First-principles data

Within r2SCAN, the C40 TaSi2(0001) / 4 atomic planes of hcp Ru(0001) / C40 TaSi2(0001) junction (stack given from the bottom up, 1/3/1 in-plane cell matching, maximum strain 1.3%, parallel close-packed rows) (remark: an idealized interface; a lower structure may exist) is found to have a net Bader charge per unit area of the lower TaSi2 of 3.7 e/nm², a Q_Bader/A of the Ru of -8.4 e/nm² and a net areal Bader charge of the upper TaSi2 layer of 4.7 e/nm².